First-principles data

NaAsNCl (R3m, #160) was studied in r2SCAN meta-GGA, where its conduction-band effective mass equals 0.53 m_0.